Simulation summary

DFT-r2SCAN run on CaNiCuAs2 [I-4m2] finished: elastic constant C11 = 169 GPa, elastic constant C12 = 43.6 GPa, elastic constant C13 = 63.6 GPa, elastic constant C33 = 125 GPa, elastic constant C44 = 44.7 GPa, elastic constant C66 = 24.5 GPa
r2SCAN+rVV10 run on C18H10F2N2O4 [P-1] finished: elastic constant C44 = 16.1 GPa, elastic constant C55 = 6.4 GPa, elastic constant C66 = 4.7 GPa, elastic constant C14 = -0.3 GPa, elastic constant C15 = 1.6 GPa, elastic constant C16 = 1.8 GPa
DFT-r2SCAN run on Sr2PdAuN [P4/mmm, No. 123] finished: elastic constant C11 = 111 GPa, elastic constant C12 = 26.4 GPa, elastic constant C13 = 44.8 GPa, elastic constant C33 = 172 GPa, elastic constant C44 = 24.0 GPa, elastic constant C66 = 26.4 GPa
DFT-r2SCAN run on monoclinic Gd2W3O12 finished: elastic constant C11 = 145 GPa, elastic constant C12 = 33.1 GPa, elastic constant C13 = 52.9 GPa, elastic constant C22 = 123 GPa, elastic constant C23 = 55.2 GPa, elastic constant C33 = 136 GPa